Calculated properties

Calculations on a 2D form of tungsten disulfide (WS2) (bilayer, one layer rotated by 180°, S at the hollow site) with optB88-vdW yield a calculated min. direct gap of 1.908 eV.
With optB86b-vdW, we obtain for a 2D form of WSeTe (untwisted bilayer, Te facing a hollow of the other layer) a calculated min. direct gap of 1.006 eV.
Calculations on a 2D form of hafnium disulfide (HfS2) (2L, θ = 180°, S atop Hf) with PBE+D3(BJ) yield a calculated min. direct gap of 2.023 eV.
With HSE06@PBE, we obtain for a 2D form of tungsten ditelluride (WTe2) (2L, θ = 180°, Te atop W) a calculated min. direct gap of 1.466 eV.
With HSEsol, we obtain for a sheet of GaSe a calculated min. direct gap of 2.989 eV.
With HSE, we obtain for a 2D form of ordered In0.5Ga0.5S a calculated min. direct gap of 3.078 eV.
Calculations on a 2D form of BiSbSe2Te (2L, θ = 180°, Se atop Sb) with r²SCAN+D3(BJ) yield a calculated min. direct gap of 0.849 eV.
With HSE06@PBE, we obtain for a 2D form of ZrAsBr (bilayer, one layer rotated by 180°, As directly above As) a calculated min. direct gap of 1.651 eV.
Calculations on a sheet of InSe (two layers, parallel, Se over Se) with r²SCAN+rVV10 yield a calculated min. direct gap of 1.713 eV.
Calculations on a sheet of PbHgTe2 (two layers, parallel, Te over Te) with HSE (remark: doubtful: the k-mesh, or the interpolation on it, may be too coarse) yield a calculated min. direct gap of 0.818 eV.
Calculations on a 2D form of Sb2Se2Te (bilayer, 0° twist, Se atop Te) with HSE06@PBE yield a calculated min. direct gap of 0.800 eV.
With r²SCAN+rVV10, we obtain for a 2D form of SbBiSeTe2 (2L, θ = 180°, Te atop Se) a calculated min. direct gap of 0.732 eV.